{"compound": "monoclinic BaGeAs₂O₈", "space_group": "C2/m, #12", "system": "neutral O vacancy defect (site 3 of 3), 36-atom host supercell", "method": "HSE06", "average outward relaxation of the first-neighbor shell around the defect [Å]": 0.002, "max. displacement of host atoms [Å]": 0.312}
{"compound": "orthorhombic MnCa₃N₃", "space_group": "Cmcm, #63", "system": "neutral Mn vacancy defect, 56-atom host supercell", "method": "r2SCAN", "average outward relaxation of the first-neighbor shell around the defect [Å]": 0.385, "max. displacement of host atoms [Å]": 0.440}
{"compound": "BeZn6S4Te3", "space_group": "Cm", "system": "neutral Zn vacancy (site 2 of 6), 28-atom cell", "method": "r2SCAN", "average outward relaxation of the first-neighbor shell around the defect [Å]": -0.126, "max. displacement of host atoms [Å]": 0.242}
{"compound": "tetragonal Mn₂Rb₃Br₇", "space_group": "I4/mmm, #139", "system": "neutral Br vacancy defect (site 1 of 3), 24-atom host supercell", "method": "r2SCAN", "remark": "not the ground state", "average outward relaxation of the first-neighbor shell around the defect [Å]": 0.314, "max. displacement of host atoms [Å]": 0.314}